Simulation summary

Compound  Space group  Method  Alloy formation enthalpy from the Pmn21 parent compounds LiAgS and LiAgSe [meV/atom]
Li4Ag4SeS3  Cm  vdW-DF-C09  1.472